Calculated properties

[LDA] PdTi (space group P4/mmm, tetragonal), in the PdCd lattice (remark: doubtful): net magnetic moment μ = 0.00 μB per atom
[PBEsol] PtCd (space group P4/mmm, tetragonal): cell volume per atom = 16.7 Å³ per atom